Computed values

crystal & symmetry & method & result \\
\hline
Eu6IO12 & R-3 & r²SCAN & magnetization M 1.95 μB/atom \\
Ca3 Ga3 Ir2 & Pnma, orthorhombic & r²SCAN & C$_{44}$ 23.7 GPa; C$_{55}$ 27.7 GPa; C$_{66}$ 26.0 GPa \\